Calculated properties

HSE06 gives a (100)-cut slab of SrAu5Zn (ca. 11 Å thick, outermost gold exchanged for platinum) a WF of 4.72 eV.

r²SCAN predicts that Ba8Ga3FeSe4 in Cm has a Ga–neighbour distance averaged over the 2 closest atoms of 2.663 Å and a Fe–neighbour distance averaged over the 2 closest atoms of 2.505 Å.

HSE06 gives Ge substituting for O in NiO in R-3m (1 in 32) a net spin magnetic moment per cell of 0.000 Bohr magnetons and a max. atomic spin moment ms of 1.617 Bohr magnetons.

MACE-MPA-0 (machine-learned potential) predicts that Cd4ZnHgS4Se2 in No. 8 has a transverse wave speed cT in a polycrystalline solid of 1.736 km/s and a Debye temperature from elastic wave velocities of 194.8 K.

rVV10 predicts that In replacing Zn (InZn) in La2Zn2AsSbO2 in No. 99 (site fraction 1/8) (remark: doubtful: it includes the strain energy of another functional's geometry) has a ΔE_sub of 1.03 eV.

r²SCAN predicts that a (10-10) slab of NbCoP in No. 189 (d_slab = 20.8 Å) has a WF of 3.79 eV.

r²SCAN predicts that a (010) slab of V4NiGa in No. 65 (d_slab = 18.6 Å) has a specific surface energy of 3.51 J/m2.

HSE06 predicts that Sr7CaSb2As2 in Imma (far pair) (remark: doubtful: it includes the strain energy of another functional's geometry) has a binding energy Eb of the defect pair (negative for attraction) of -0.041 eV.

PET-MAD-S 1.6 (machine-learned potential) predicts that a (110) slab of Hf2TaRu in No. 123 (d_slab = 9.1 Å) has a specific surface energy of 2.29 J/m2.

r²SCAN predicts that Ti5RuFe4 in No. 123 has a ΔEf of -0.35 eV/atom.

r²SCAN gives a neutral Nb-on-In antisite defect (NbIn) in NbIn in No. 139 (supercell of 24 atoms, under niobium-rich conditions) an E_form of 0.90 eV.

PBEsol gives TaIrNiZn in No. 119 a cell volume per atom of 13.7 Å³ per atom.

HSE06 predicts that Pt substituting for Au (next to 3 Au) in La2Au3Cu in Pmm2 (1 in 12) has a DOS within ~0.4 eV of EF of 0.566 states/eV per atom.

r2SCAN+D3(BJ)-ATM predicts that In replacing Pd (In_Pd) in VPd3 in No. 194 (site fraction 1/18) has a DOS within ~0.4 eV of EF of 0.768 states/eV per atom, a DOS spin polarization near EF of 56.89 %, a net spin magnetic moment per cell of 10.41 Bohr magnetons and a max. atomic spin moment ms of 1.815 Bohr magnetons.

r²SCAN gives a (110) slab of FePd4 in No. 87 (d_slab = 4.3 Å) (remark: doubtful: it includes the strain energy of another functional's geometry) a specific surface energy of 1.91 J/m2.

WC gives ZrZnInAl in No. 47 a DOS within ~0.4 eV of EF of 0.282 states/eV per atom.